Simulation summary

Q: What does DFT (r2SCAN) give for O_i in amorphous InGaZnO₄ with a low mass density of 4.75 g/cm³ (remark: a learned potential made the glass; not checked against measurements; a lower hop is often missed)?
A: The standard deviation over sites of the lowest single-hop barrier (charge -2, the spare oxide ion moves on) is 0.21 eV.